| Compound | System | Theory | Remark | Effective coordination number (ECoN) of cation layer 7 from the positive polar face | Effective coordination number (ECoN) of cation layer 8 from the positive polar face |
|---|---|---|---|---|---|
| slab model of the orthorhombic Pca21 Hf0.5Zr0.5O2 (101) surface (free-standing, 8 cation layers) | polar axis c, Hf and Zr in alternate planes, with 1 × (Cl⁻ added on the positive face and H⁺ added on the negative face) per 37 Å² cell | r²SCAN+rVV10 | not checked against measurements | 6.5 | 5.0 |